Computed values

Formula  Space group  Method  Remark  Bulk modulus K [GPa]
Sr₃S₂Se  P3̄m1  PET-MAD-S 1.6 (machine-learned potential)  -  50
Bi₂STeSe  P2/m  DFT-LDA  -  41
IrPSe  Pmn21  PET-OMat-S+D3(BJ) (machine-learned potential)  -  176
W₃Ta₅  Cmmm  PET-MAD-S 1.6 (machine-learned potential)  -  171
FeIn2  Fmmm  DFT (PBEsol)  not the ground state  71
K₂RbFrOI₂  I4mm  PET-MAD-S 1.6 (machine-learned potential)  -  11
Sc3HfAl2Rh6  Immm  r2SCAN meta-GGA  -  175
Cu₂RaCl₆  Immm  DFT (PBEsol)  -  37